Formula & Symmetry & Case & Method & Remark & γ_surf [J/m²] \\
\hline
AlSiO2N(11-1) & Cc & - & DFT (r2SCAN) & - & 1.68 \\
X2-yttrium orthosilicate(31-2) & C2/c & - & DFT (r2SCAN) & - & 1.31 \\
Mn2GeO6(001) & C2/m & - & DFT (r2SCAN) & - & 0.37 \\
SrLaRu2O6(001) & Pmn2_1 & - & DFT (r2SCAN) & - & 1.31 \\
NaCa2Lu2AsS4(101) & C2/m & - & DFT (r2SCAN) & - & 0.58 \\
LiZnP & F-43m & (111) surface & DFT (r2SCAN) & may be polar & 0.72 \\
Zr2SiS2(001) & P4/nmm & - & DFT (r2SCAN) & - & 0.41 \\
MgNi2Sn & Fm-3m & (111) surface, no spin & DFT (r2SCAN) & - & 1.37 \\
Sc2TcAl & Fm-3m & (110) surface & r2SCAN+rVV10 & - & 1.90 \\
MgPtBe2(021) & Cmcm & - & DFT-PBEsol & - & 1.37 \\
CaNiCo2O6(312) & Cmcm & no spin & r2SCAN+rVV10 & - & 1.79 \\
Po2Te3(01-11) & P3_121 & - & r2SCAN+rVV10 & - & 0.32 \\
CsAu2Zn2(103) & I4/mmm & - & DFT (r2SCAN) & perhaps lowered by a distortion & 0.32 \\
BaZnBr4(111) & Pnna & - & DFT (r2SCAN) & - & 0.20 \\
LuGaO3(11-20) & P6_3cm & - & DFT (r2SCAN) & - & 1.03 \\
Bi2Mo3Te3 & C2/m & (401) surface & r2SCAN+rVV10 & perhaps lowered by a distortion & 0.31 \\